DFT results

Within PBE, Zr3N2O3 in Cmcm (under biaxial strain of +2.4% in the (001) plane, other dimensions fixed) is found to have a mean NN distance of 2.152 Å, a shortest O nearest-neighbour distance of 2.130 Å and a longest O bond length in the first coordination shell of 2.369 Å.
MoCrN2 in P3m1 was studied in PBEsol, where its atomic volume equals 8.9 Å^3/atom.